[r²SCAN] hexagonal MoSn2 (No. 180): states at the Fermi level = 0.40 per eV per atom